Sr-Cu-Ga compound Sr3Cu2Ga7 (#166)
functional: r2SCAN
CIELAB lightness: 84
CIE a*: -1
CIELAB b*: 5
C* (CIELAB color): 5